RbLiGa2Cl8 (R-3) / r²SCAN with spin–orbit coupling / valence spin splitting 0.00 meV / valence spin splitting coefficient α 0.00 eV Å / conduction spin splitting 0.00 meV / conduction spin splitting coefficient α 0.00 eV Å
CaMg4Zn2 (P42/mnm) / r2SCAN / formation energy -0.12 eV/atom